{"formula": "hexagonal PtV3Ta2", "sg": "P6_3/mmc, No. 194", "xc": "r²SCAN", "calculated band gap with SOC [eV]": 0.00}
{"formula": "triclinic V5Na3Se10", "sg": "P1, No. 1", "xc": "r²SCAN", "net magnetization [T]": 0.23}